Calculated properties

r²SCAN predicts that the (11-1) facet of Cu2WO4 [C2/c] (on: cation) has a H2O adsorption energy (ΔE_ads) at a cationic metal or metalloid center of -0.66 eV.
r²SCAN gives the (331) facet of PdAuIn2 [Fm-3m] a γ_surf of 0.60 J/m2.
HSE06 predicts that YAlTe3 [Cmc2_1] has a computed E_g (direct) of 1.60 eV and a computed E_g (with SOC) of 1.36 eV.
r²SCAN predicts that YSnSi [Cmcm] (remark: with most of the surface rearranged) has a Wulff-averaged surface energy of 0.80 J/m2, a percentage of total facet area from the dominant form in the equilibrium morphology of 32 %, a flatness of the equilibrium crystal habit of 1.02, an elongation of the equilibrium crystal habit of 1.26, a degree of sphericity of the equilibrium crystal habit of 0.93 and an energy of formation of a 5 nm nanocrystal of -0.452 eV per atom.
HSE06 predicts that BiSiBO5 [P3_1] has a computed band gap E_g of 5.22 eV.
r²SCAN gives Pt [Fm-3m] a crystal density of 21.18 g/cm^3, an E_hull (compound itself excluded from the hull) of 2 meV/atom and a cohesive energy of 5.68 eV per atom. In the lab, it shows a density of 21.37 g/cm³ (fcc, 293 K) and a cohesive energy of 5.84 eV per atom (fcc).
r²SCAN gives ReRh [Pmma] a current spin polarization (I_maj − I_min)/(I_maj + I_min) of 0.00 %, a smallest principal plasma frequency of 4.54 eV, a ħω_p (largest principal component) of 6.76 eV, a resistivity scaling figure of merit ρ_0 × λ of 9.6 10⁻¹⁶ Ω m², a resistivity–mean free path product along the most favorable axis of 7.2 10⁻¹⁶ Ω m² and a ρ_0λ along the worst transport axis of 16.5 10⁻¹⁶ Ω m².
r²SCAN predicts that TaPt10Cu4 [I4/m] has a shear elastic modulus of 78 GPa and an E-modulus of 212 GPa.
r2SCAN+U+rVV10 predicts that the (201) surface of VO2F [P21/c] has a γ_surf of 0.40 J/m2.
r2SCAN, against HSE06's band edges predicts that interstitial H in IrSi3As3 [Cm] has a donor CTL below the CB minimum of 0.51 eV, an acceptor level position above E_v of 1.03 eV, a depth of the deepest CTL from the closest band edge of 0.51 eV and a defect formation energy of interstitial hydrogen in the +1 charge state for E_F at the top of the valence band of 0.84 eV.
HSE06 predicts that K2TiO2(O2) [C222_1] has a computed band gap E_g of 4.50 eV.
r²SCAN gives the (100) facet of TaW4GeB2 [I4/mcm] a γ_surf of 2.91 J/m2.
r2SCAN+rVV10 gives HgZn4BeTe6 [P-42_1m] a magnetic moment per atom of 0.00 μB per atom.
r²SCAN predicts that Cu2ZnSiTe4 [I-4] has a crystal density of 5.70 g/cm^3, an E_hull (compound itself excluded from the hull) of 9 meV/atom and a cohesive energy of 3.11 eV per atom. In experiments on Cu2ZnSiTe4 (stannite, I-42m), the density is 5.77 g/cm³ (300 K, X-ray).
r²SCAN predicts that La8RuTa7O31N [P1] has a heat of formation of -3.28 eV per atom.
r²SCAN gives a neutral vacancy on the O sublattice in Ca3LaHf4O12 [Pm] (O-rich) an energy of formation of 5.96 eV.
r²SCAN predicts that Ba2SrMoO6 [P2_1/c] has a bulk modulus of 111 GPa.
r²SCAN gives Sr4GeO3 [Cmcm] a cell volume per atom of 20.2 Å^3/atom.
r²SCAN predicts that the (110) facet of NiCu2Be2 [P4/mbm] (ISPIN = 1) has a γ_surf of 1.77 J/m2.
r²SCAN predicts that Mg3Be8Al6Ge2N16 [P-3m1] has a bulk modulus of 186 GPa.
r2SCAN+rVV10 gives Be18Zr19Te18 [Pmm2] a heat of formation of -0.72 eV per atom.
r²SCAN predicts that TiVAl2 [I4/mmm] has a computed band gap E_g of 0.00 eV.
r²SCAN predicts that ScOs5Al7 [I4mm] has a heat of formation of -0.57 eV per atom.
r²SCAN gives Sc3ZrCo2Ga2 [Pn-3m] a cell volume per atom of 17.5 Å^3/atom.